Q: What does LAK on r2SCAN geometries give for a Ga atom (bonded to 4 O at 1.85 to 1.91 Å) in gallium zinc oxide (amorphous, 2 Ga per 1 Zn) (melt-quench model no. 8, without defects) (remark: such values missed their lab check; a learned potential made the glass)?
A: The ⁷¹Ga quadrupolar coupling constant C_Q is 23.2 MHz.